DFT results

r2SCAN+rVV10 gives BaBiAs2 (C2/m) a mean imaginary part of the interband dielectric function from 800 to 2500 nm of 9.6.
r2SCAN+rVV10 gives Sr2Pd3Sb3 (Immm) a mean imaginary part of the interband dielectric function from 800 to 2500 nm of 19.
r2SCAN meta-GGA gives PbNbS2 (P63/mmc) a mean imaginary part of the interband dielectric function from 800 to 2500 nm of 8.2.
r2SCAN meta-GGA gives NiRh3As2 (Ibam) a mean imaginary part of the interband dielectric function from 800 to 2500 nm of 25.
r2SCAN+rVV10 gives Nd3MnBi5 (P6_3/mcm) a mean imaginary part of the interband dielectric function from 800 to 2500 nm of 32.
r2SCAN meta-GGA predicts that EuIn2 (P6_3/mmc) has a mean imaginary part of the interband dielectric function from 800 to 2500 nm of 19.
r2SCAN meta-GGA gives La3Pt4Ge4 (Immm) a mean imaginary part of the interband dielectric function from 800 to 2500 nm of 27.
r2SCAN meta-GGA gives PtRhTe2 (Amm2) a mean imaginary part of the interband dielectric function from 800 to 2500 nm of 31.
r2SCAN meta-GGA predicts that CuAlOSe (P4/nmm) has a mean imaginary part of the interband dielectric function from 800 to 2500 nm of 4.6.
r2SCAN meta-GGA predicts that Sr2Ga7Ge (P-4m2) has a mean imaginary part of the interband dielectric function from 800 to 2500 nm of 26.
r2SCAN meta-GGA gives Ca3Pd2In3Ge (P-62m) a mean imaginary part of the interband dielectric function from 800 to 2500 nm of 39.
r2SCAN meta-GGA gives BaIrB (Cmce) a mean imaginary part of the interband dielectric function from 800 to 2500 nm of 22.